DFT results

Task: estimate the PBE0-D3(BJ) result for the gas-phase reaction S(NEtMe)2 → SH(NEtMe) + MeN=CHMe (remark: not checked against measurements).
Answer: ΔH^‡(298 K), single step 365.9 kJ/mol and activation entropy ΔS‡ at T = 298 K and p = 1 bar for a single step 4 J/(mol K)

Q: What does CCSD(T)//PBE0-D3(BJ) give for the gas-phase reaction MoCpEt(CO)3 + H2 → MoCpH(CO)3 + C2H6 (remark: not checked against measurements; oxidative addition wasn't searched)?
A: The enthalpy of activation, ΔH‡, at T = 298 K for a single step, with separated reactants as the zero of enthalpy is 198.2 kJ/mol.

Q: What does ωB97M(2)//PBE0-D3(BJ) give for the gas-phase reaction HfCp2Me2 + HF → HfCpMe2F + CpH (remark: not checked against measurements; the barrier from the reactants' complex may be much higher)?
A: The enthalpy of activation, ΔH‡, at T = 298 K for a single step, with separated reactants as the zero of enthalpy is 75.0 kJ/mol.

Task: estimate the ωB97M(2)//PBE0-D3(BJ) result for the gas-phase reaction Ti(C5Me5)(OMe)3 + H2 → TiH(OMe)3 + C5Me5H (remark: not checked against measurements).
Answer: enthalpy of activation, ΔH‡, at T = 298 K for a single step, with separated reactants as the zero of enthalpy 223.0 kJ/mol

Task: estimate the PBE0-D3(BJ) result for the gas-phase reaction BMe2(NHMe) → BHMe2 + HN=CH2 (remark: not checked against measurements; the saddle lies below the separated products).
Answer: ΔH^‡(298 K), single step 256.0 kJ/mol and activation entropy ΔS‡ at T = 298 K and p = 1 bar for a single step -12 J/(mol K)

Q: What does rev-vdW-DF2//PBE0-D3(BJ) give for the gas-phase reaction Al(CH2CHCH2)I2 → Al(CH2CHCH)I + HI (remark: the same calculation in ωB97M-V missed its lab check on main-group barriers; the saddle lies below the separated products)?
A: The ΔH‡_298 (single step) is 197.5 kJ/mol.

Q: What does ωB97M(2)//PBE0-D3(BJ) give for the gas-phase reaction WCl6 + NH3 → WCl5(NH2) + HCl (remark: not checked against measurements; the barrier from the reactants' complex may be much higher)?
A: The enthalpy of activation, ΔH‡, at T = 298 K for a single step, with separated reactants as the zero of enthalpy is 74.6 kJ/mol.

Q: What does r2SCAN-D4//PBE0-D3(BJ) give for the gas-phase reaction Al(tBu)3 + NH3 → Al(tBu)2(NH2) + isobutane (remark: not checked against measurements; the barrier from the reactants' complex may be much higher)?
A: The enthalpy of activation, ΔH‡, at T = 298 K for a single step, with separated reactants as the zero of enthalpy is -12.6 kJ/mol.